[r²SCAN+rVV10] Ti3Ga (Cmcm, no. 63), keeping the Ti3Si lattice (remark: doubtful: the average over energy may be far from the value at the Fermi level itself, and can even change the other way): density of states within about 0.2 eV of the Fermi level = 0.763 states/eV per atom
[HSE12+SOC] La2YGe (P4/mmm): density of states within about 0.2 eV of the Fermi level = 0.740 states/eV per atom, mean Fermi velocity = 4.526 10⁵ m/s
[HSE06] TaPt5 (C2/m, no. 12), biaxially strained by +3% in the (001) plane, cell otherwise fixed: density of states within about 0.2 eV of the Fermi level = 0.470 states/eV per atom, energy relative to the unstrained cell = 47.86 meV/atom, mean in-plane stress, positive in tension = 15.22 GPa
[HISS] Cu2Al (Cmmm, no. 65) (remark: doubtful: it relaxed to a cell whose proportions differ from the given one's by over 8%): density of states within about 0.2 eV of the Fermi level = 0.151 states/eV per atom
[r2SCAN] In4AsBi3 (R3m, no. 160), keeping the Ga4AsBi3 lattice: density of states within about 0.2 eV of the Fermi level = 0.049 states/eV per atom
[rVV10+SOC] MoTiSe2Te2 (P2/m, no. 10), keeping the HfTiSe2Te2 lattice: density of states within about 0.2 eV of the Fermi level = 0.579 states/eV per atom, largest spin moment on one atom = 1.647 μB, largest orbital moment on one atom, in size = 0.019 μB
[HSE06] Zr4In3 (P6/mmm, no. 191): density of states within about 0.2 eV of the Fermi level = 0.331 states/eV per atom, shear modulus (Hill average) = 77.91 GPa, Young's modulus (Hill average) = 187.3 GPa, elastic constant C11 = 215.9 GPa, elastic constant C12 = 51.10 GPa, elastic constant C13 = 52.45 GPa
[rVV10] Zr2SSe2Te (P3m1, no. 156): density of states within about 0.2 eV of the Fermi level = 0.209 states/eV per atom, shear modulus (Hill average) = 17.34 GPa, Young's modulus (Hill average) = 44.34 GPa, elastic constant C11 = 94.48 GPa, elastic constant C12 = 24.11 GPa, elastic constant C13 = 12.39 GPa
[optB86b-vdW] Mo4Se3 (R-3m, no. 166), keeping the Bi4Se3 lattice: density of states within about 0.2 eV of the Fermi level = 0.582 states/eV per atom, spin polarisation near the Fermi level = -20.62 %, largest spin moment on one atom = 2.657 μB
[PBEsol] Sc4Ru (I4/m, no. 87): density of states within about 0.2 eV of the Fermi level = 1.106 states/eV per atom, shear modulus (Hill average) = 32.35 GPa, Young's modulus (Hill average) = 84.14 GPa, elastic constant C11 = 96.11 GPa, elastic constant C12 = 48.62 GPa, elastic constant C13 = 49.27 GPa
[LAK] fluorite-type PtIn2, under biaxial strain of -2.4% in the (111) plane: density of states within about 0.2 eV of the Fermi level = 0.377 states/eV per atom, mean Fermi velocity = 11.35 10⁵ m/s, energy relative to the unstrained cell = 10.04 meV/atom, mean in-plane stress, positive in tension = -2.840 GPa
[revTPSS] Mg4RhCu (I422), +4.5% shear strain between [110] and [001]: density of states within about 0.2 eV of the Fermi level = 0.253 states/eV per atom
[vdW-DF-cx] TaPdGeSi (Pmn21): density of states within about 0.2 eV of the Fermi level = 0.525 states/eV per atom
[PBEsol] Sr2AgAl (P4/mmm, no. 123) (remark: doubtful): density of states within about 0.2 eV of the Fermi level = 0.699 states/eV per atom
[OFR2] TiMo2Pt (Ama2): density of states within about 0.2 eV of the Fermi level = 0.973 states/eV per atom
[HISS+SOC] Ti4AuAg (Cmmm, no. 65): density of states within about 0.2 eV of the Fermi level = 0.306 states/eV per atom